Computed values

Formula & Space group & Theory & Remark & top zone-centre optical mode [1/cm] \\
\hline
Cd$_{2}$SnSTe$_{2}$ & P$\bar{3}$m1, #164 & PET-OMat-S (machine-learned potential) & without LO-TO splitting & 167 \\
C$_{8}$H$_{6}$O$_{2}$ & P2$_{1}$/c, #14 & r2SCAN+D3(BJ) & without LO-TO splitting & 3280 \\
Hf3TeS5 & P31m & rev-vdW-DF2 & without LO-TO splitting & 312 \\
LiGeP & P6$_{3}$mc, #186 & PET-MAD-S 1.6 (machine-learned potential) & without LO-TO splitting & 369 \\
GeGaBiSe & P3m1, #156 & BEEF-vdW & without LO-TO splitting & 259 \\
CdCsCO$_{3}$F & P$\bar{6}$m2, #187 & GGA-PBEsol & without LO-TO splitting & 1450 \\
HfNb3Mo2Ge4 & Amm2 & PET-OMat-S (machine-learned potential) & without LO-TO splitting & 281 \\
InCuGe$_{2}$O$_{6}$ & R3, #146 & MACE-MPA-0 (machine-learned potential) & without LO-TO splitting & 603 \\